monoclinic VHfCa₂Sb₄ (P2/m)
functional: MACE-MPA-0 (machine-learned potential)
shear modulus (VRH average): 22.60 GPa
aggregate Young's modulus Y (VRH): 58.52 GPa
VRH Poisson's ratio: 0.295
longitudinal wave speed cL in a polycrystal: 3.569 km s⁻¹
polycrystalline transverse sound velocity: 1.925 km s⁻¹
Debye temperature from elastic constants: 212.9 K

tetragonal Al₅AgCu₄ (P4/mmm)
functional: PET-OMat-S (machine-learned potential)
shear modulus (VRH average): 24.54 GPa
aggregate Young's modulus Y (VRH): 68.35 GPa
elastic stiffness c11: 143.9 GPa
elastic stiffness c12: 92.08 GPa
elastic stiffness c13: 96.73 GPa
elastic stiffness c33: 109.1 GPa

monoclinic Ca₆SeTe₃S₂ (C2)
functional: PET-OMAD-S (machine-learned potential)
shear modulus (VRH average): 30.48 GPa
aggregate Young's modulus Y (VRH): 74.70 GPa
largest normal-mode wavenumber at the simulation cell's Brillouin-zone center: 248.5 cm⁻¹
mixing enthalpy with respect to C2/m Ca₆SeTe₅ and C2/m Ca₆SeS₅: 38.30 meV atom⁻¹
VRH Poisson's ratio: 0.226
longitudinal wave speed cL in a polycrystal: 4.691 km s⁻¹

tetragonal AuK₂Cl₄ (P4/mmm)
functional: DFT (PBEsol)
shear modulus (VRH average): 7.64 GPa
aggregate Young's modulus Y (VRH): 19.33 GPa
elastic stiffness c11: 27.43 GPa
elastic stiffness c12: 8.68 GPa
elastic stiffness c13: 7.10 GPa
elastic stiffness c33: 23.47 GPa

tetragonal AgTaZr (P4/nmm)
functional: PET-OMAD-S (machine-learned potential)
shear modulus (VRH average): 45.83 GPa
aggregate Young's modulus Y (VRH): 122.8 GPa
elastic stiffness c11: 163.5 GPa
elastic stiffness c12: 115.0 GPa
elastic stiffness c13: 105.0 GPa
elastic stiffness c33: 175.5 GPa

monoclinic InHg₂AgTeSe₃ (Cm)
functional: PET-MAD-S 1.6 (machine-learned potential)
shear modulus (VRH average): 12.21 GPa
aggregate Young's modulus Y (VRH): 33.42 GPa
largest normal-mode wavenumber at the simulation cell's Brillouin-zone center: 192.7 cm⁻¹
mixing enthalpy with respect to I4̄2m AgHg₂InSe₄ and I4̄2m AgHg₂InTe₄: 4.385 meV atom⁻¹
VRH Poisson's ratio: 0.368
longitudinal wave speed cL in a polycrystal: 2.935 km s⁻¹

Ta3MoV2C6 (P4mm)
functional: PET-OMat-S (machine-learned potential)
shear modulus (VRH average): 172.9 GPa
aggregate Young's modulus Y (VRH): 435.1 GPa
elastic stiffness c11: 529.5 GPa
elastic stiffness c12: 233.9 GPa
elastic stiffness c13: 144.9 GPa
elastic stiffness c33: 591.3 GPa

TiMo2SiC4 (P3m1)
functional: hybrid DFT (HSE06)
shear modulus (VRH average): 76.15 GPa
aggregate Young's modulus Y (VRH): 204.0 GPa
elastic stiffness c11: 361.7 GPa
elastic stiffness c12: 236.3 GPa
elastic stiffness c13: 135.1 GPa
elastic stiffness c33: 251.5 GPa